First-principles data

ordered Hf<sub>0.5</sub>Zr<sub>0.25</sub>Ti<sub>0.25</sub>O<sub>2</sub> (P2/m), +1% uniaxial strain along [001]; WC; harmonic mean of the directional hole effective masses 1.939 mₑ